DFT results

Calculations on tetragonal Co1 Mn5 Zn4 in P4/mmm with r²SCAN yield a ρ_calc of 7.146 g/cm3, a mean nearest-neighbour distance of 2.603 Å, a lattice parameter a of 2.991 Å, a c of 15.46 Å and a mean radius of the first coordination shell around the manganese site of 2.703 Å.
Calculations on rhombohedral K1 O2 Tm1 in R-3m with HSEsol yield a maximum site-projected spin moment of 1.943 μ_B.
With optB86b-vdW, we obtain for tetragonal Cr1 Ga2 Ti2 in P4/mbm a DOS within ~0.2 eV of E_F of 0.913 states/eV per atom, a spin polarization near the Fermi level of -46.94 % and a maximum site-projected spin moment of 2.074 μ_B.
With rev-vdW-DF2, we obtain for bulk Janus 2H-MoSSe an average volume per atom of 19 Å³ per atom.